| formula | space group | system | method | remark | surface energy per unit area [J/m^2] |
|---|---|---|---|---|---|
| Pt5NiSi3 | Amm2 | (010) surface, 16.9 Å film | DFT (PBE) | doubtful: it includes the strain energy of another functional's geometry | 1.45 |
| YLuO₃ (yttrium lutetium oxide) | P3m1, No. 156 | (112̄0) slab, 7.3 Å film | r2SCAN meta-GGA | - | 1.63 |
| MnNiP (manganese nickel phosphide) | Pnma, No. 62 | (0 1 0) slab, 5.2 Å film | DFT-LDA | - | 2.42 |
| ordered GaP₀.₆As₀.₄ | R3m, No. 160 | (112̄0) slab, 5.9 Å film | DFT-LDA | doubtful: it includes the strain energy of another functional's geometry | 0.94 |